SnS-structured SnS in the monolayer limit, with -2% biaxial strain applied, after relaxing an initially polar structure | r2SCAN+rVV10 (remark: not checked against measurements) | lattice constant along the armchair axis 4.249 Å | lattice constant along the zigzag axis 3.885 Å | thickness between its outer atomic planes 3.05 Å | polar displacement of the metals along the armchair axis 0.369 Å | in-plane 2D polarization 322 pC/m | effective charge of a metal atom over its polar displacement 4.5 e
monolayer of SnSe isostructural with SnS, with -1% biaxial strain applied, after relaxing an initially polar structure | PBEsol (remark: not checked against measurements; it has no polar well) | lattice constant along the armchair axis 4.194 Å | lattice constant along the zigzag axis 4.195 Å | thickness between its outer atomic planes 2.72 Å | polar displacement of the metals along the armchair axis -0.001 Å | 2D stress along the armchair axis (positive if tensile) -0.90 N/m | 2D stress along the zigzag axis (positive if tensile) -0.89 N/m
monolayer of GeSe isostructural with SnS, with +2% biaxial strain applied, after relaxing an initially polar structure | r2SCAN+rVV10 (remark: not checked against measurements) | lattice constant along the armchair axis 4.708 Å | lattice constant along the zigzag axis 3.848 Å | thickness between its outer atomic planes 2.59 Å | polar displacement of the metals along the armchair axis 0.636 Å | in-plane 2D polarization 483 pC/m | effective charge of a metal atom over its polar displacement 4.3 e
monolayer of SnTe isostructural with SnS, with +2% biaxial strain applied, after relaxing an initially polar structure | LDA (remark: not checked against measurements) | lattice constant along the armchair axis 4.525 Å | lattice constant along the zigzag axis 4.525 Å | thickness between its outer atomic planes 3.06 Å | polar displacement of the metals along the armchair axis 0.143 Å | in-plane 2D polarization 148 pC/m | effective charge of a metal atom over its polar displacement 6.6 e